* ZnInGaO4 (R3m), Fe incorporated on the In sublattice (FeIn), ordered model, neutral, 5 unpaired electrons, 1e20 defects/cm³, averaged over directions: PBEsol (partly with r2SCAN force constants) + T-matrix and Boltzmann transport (remark: the same calculation in r2SCAN missed its lab check; leaves out scattering by the defect's spin or reorientation; the real, disordered material conducts heat much less well; probably a little high, from the phonon mesh) reduction of the lattice thermal conductivity at 300 K 5.1 %, added thermal resistivity at 300 K 2.3 m K/kW
* polar Pca2₁ phase of Hf0.5Zr0.5O2 with 6.25 cat.% La and 6.25 cat.% Ta, stress-free, one quasi-random Hf14Zr14La2Ta2O64 cell: r2SCAN+rVV10 mean Born effective charge of La 4.34 e, mean Born effective charge of Hf 5.26 e, mean Born effective charge of Zr 5.35 e, mean Born effective charge of Ta 6.24 e, mean Born effective charge of O -2.65 e
* amorphous oxide of In and Zn in the atomic ratio 5:1, In atom (neighbours O at 2.04, 2.08, 2.08 and 2.17 Å; nearest metal Zn at 3.04 Å; 2.03 Å from the defect) at an O vacancy (charge +1; the missing O was bonded to 3 In; nearest metals In at 1.8 Å, In at 2.0 Å, In at 2.2 Å, In at 3.6 Å and In at 3.6 Å): HSE06 on r2SCAN geometries (remark: not checked against measurements; a learned potential made the glass; this method's Ga and In couplings were 30 to 70% too small in two measured radicals; the isotropic part lacks core polarization; this form is never the stable one in HSE06) isotropic ¹¹⁵In hyperfine coupling 210 MHz, principal ¹¹⁵In hyperfine value (smallest in size) 184 MHz, principal ¹¹⁵In hyperfine value (middle in size) 188 MHz, principal ¹¹⁵In hyperfine value (largest in size) 258 MHz
* near-interfacial oxygen vacancy in the SiO2/GaN(1-100) system, 4.3 Å into the amorphous SiO2 from interface 2, at a site bonded to 2 Si: TASK (remark: one site in one model; shallow levels aren't counted) stable charge with the Fermi level at the VBM of GaN 2 e, stable charge with the Fermi level at the CBM of GaN 0.00 e
* gaseous SiCl4(PMe3): PBE0-D3(BJ) Si-Cl distance (centre to ligand) 2.108 Å, Si-P distance (centre to ligand) 2.394 Å, intrinsic atomic orbital charge on the central Si 0.98 e, Bader charge on the central Si 2.86 e
* gaseous TiCl2Br2, name: dibromodichlorotitanium: r2SCAN-D4//ωB97X-D3(BJ) (remark: not checked against measurements) adiabatic ionization energy 10.32 eV, vertical electron affinity 2.00 eV, adiabatic electron affinity 2.52 eV, anion vertical detachment energy 2.80 eV
* 4H-SiC, interstitial Si (Si_i), net spin 1 μB at charge -1 and 0 μB at charge -2: HISS (remark: one charge is never the lowest (negative U)) mass-weighted displacement ΔQ between the charge states (-1/-2) 1.49 amu^½ Å, largest displacement of an atom between the charge states (-1/-2) 0.18 Å
* aqueous conversion of [Cu(C3H6NO2)(H2O)] (T-shaped, singlet, ligand bound by 1 amine N and 1 carboxyl O) to [Cu(C3H6NO2)(H2O)2] (T-shaped, singlet, ligand bound by 1 amine N), balanced by liquid water; ligand, in any protonation state: β-alaninate: ωB97M-V/SMD//B3LYP-D4 with no outer waters (remark: not checked against measurements) standard Gibbs energy change at 25 °C 13.3 kJ/mol
* O-deficient site (V_O) with added H close to the a-Al2O3/a-InGa3Zn2O8 interface, 0.7 Å into the amorphous Al2O3 from interface 1: DFT-HSE06 (remark: one site in one model; a lower structure may be missing; the passivant doesn't stay bonded at the defect; binding against interstitial H probably comes from the glass's unlike sites, not an attraction; includes a wider rearrangement of the stack; not checked against measurements) binding energy (positive if bound) relative to interstitial H 4.1 Å into the amorphous Al2O3 (Fermi level at mid-gap of amorphous InGa3Zn2O8) 0.72 eV
* Zn(C2H5)_ads + H_ads → Zn_ads + C2H6_ads on the (110) surface of tungsten: harmonic transition-state theory on RPBE//rev-vdW-DF2 (remark: a lower path, on which other bonds change too, may exist) log10 of the forward rate constant in s⁻¹ (200 °C, per site at unit coverages) -5.0, log10 of the forward rate constant in s⁻¹ (300 °C, per site at unit coverages) -1.8, log10 of the forward rate constant in s⁻¹ (400 °C, per site at unit coverages) 0.4, log10 of the backward rate constant in s⁻¹ (300 °C, per site at unit coverages) 0.0
* α-quartz SiO2, H interstitial (H_i), net spin 0 μB at charge +1 and 1 μB at charge 0: DFT-HSE06 (remark: one charge is never the lowest (negative U); such energies were too low in their lab check) vertical photoionization energy (electron release from charge 0) 7.56 eV, vertical emission energy if radiative (hole capture at charge 0) 0.27 eV
* isolated slab with 5 metal-atom layers built from bulk P42/nmc HfO2 in the (101) orientation, indexed on a 3.6 × 3.6 × 5.2 Å cell, with 5 H2O taken up on each face per 45 Å² cell: one-shot HSE06 on r2SCAN+rVV10 orbitals and geometries (remark: this method missed its lab check; it may have no barrier to the lower form; some molecules are loosely bound and turn easily; sensitive to the arrangement of H; only metastable; the k-mesh can miss a band edge) ionisation energy (from the bulk band edge, mean of both faces) 7.80 eV
* decomposition CH3CHNC(CH3)NC(CH2)CH3* → CH3C(CH2)NC(CH3)NCCH3* + H* over Ni-terminated δ-Ni2Si(100), indexed with b < a < c: r2SCAN+rVV10//rev-vdW-DF2 (remark: not checked against measurements) reaction energy (each species adsorbed separately) 0.49 eV
* gas-phase reaction AuCl(C2H4) → AuCl + C2H4: a collision-limit estimate on PBE0-D3(BJ) (remark: not checked against measurements) log10 of an upper bound on the high-pressure rate constant in s⁻¹ (200 °C) -4.9, log10 of an upper bound on the high-pressure rate constant in s⁻¹ (300 °C) -1.0, log10 of an upper bound on the high-pressure rate constant in s⁻¹ (400 °C) 1.8
* amorphous In-Zn oxide (In:Zn = 1:3), O atom (bonded to 2 In and 2 Zn; 2.47 Å from the defect) at an O vacancy holding two H (charge 0; as two H on metals; the missing O was bonded to 3 In and 1 Zn; nearest metals In at 2.1 Å, Zn at 2.1 Å, In at 2.2 Å, In at 2.6 Å and Zn at 2.9 Å): DFT-r2SCAN (remark: such values missed their lab check; a learned potential made the glass) quadrupole coupling C_Q of ¹⁷O 2.96 MHz, field-gradient asymmetry η 0.76
* an extra Bi atom in organosilicate glass (SiCOH) with CH2 as a quarter of its bridges, charge 0, mean over cells: DFT-r2SCAN (remark: not checked against measurements; the glass is a bond-switching model; charge or spin leaves the guest in some cells; a saddle is unconfirmed) barrier to migrate 10 Å from its lowest site 1.74 eV